[hybrid DFT (HSE06)] FeNiAu2 [P4mm], cobalt substitutional on nickel (Co(Ni)), 1 of 8 replaced: mean density of states in a window of roughly ±0.4 eV centred on EF = 0.327 states/eV per atom, degree of spin polarisation around EF = -30.39 %, total spin moment per cell = 34.53 μB, highest spin moment of any atom = 3.465 μB
[PBEsol+DMFT] MgRuIrSn [F-43m], antimony substitutional on tin (Sb(Sn)), x_Sb = 25%: max. long-lived d moment (PM state) = 0.000 μB, highest instantaneous on-site magnetic moment of the d electrons = 1.356 μB
[HISS] Co2AgAl (11-20) surface [P-6m2], film 8.0 angstroms in thickness: electron work function = 4.28 eV
[DFT (r2SCAN)] CsKCd2Sb2 [P-3m1], silver substitutional on cadmium (Ag(Cd)), 1 of 8 replaced (remark: doubtful: the moment doesn't fit the electron count, so bands are partly filled on this k-mesh): calculated largest Eg near the Fermi energy = 0.246 eV, calculated HOMO-LUMO energy gap ΔEHL = 0.000 eV